First-principles data

| compound | symmetry | system | method | zinc-67 nuclear quadrupole coupling constant (NQCC) [MHz] | spin density integrated over the atom's Voronoi cell [electrons] |
|---|---|---|---|---|---|
| monoclinic IGZO | No. 10 | Re_Ga, Ga and Zn ordered in rows, charge +3, spin 1/2, about Cs symmetry, nucleus: Zn with 4 O at 1.91 to 2.10 Å, 3.34 Å from the atom with the most spin, mean of 2 alike | PBEsol on HSE06 geometries | 19.4 | 0.001 |
| zinc(II) oxide | - | Vac_Zn, charge 0, spin 1, about Cs symmetry, nucleus: Zn with 4 O at 1.94 to 2.00 Å, 2.0 Å from the atom with the most spin, mean of 2 alike, the lower in isotropic coupling's size of 2 such | PBEsol on HSE06 geometries | 12.1 | 0.014 |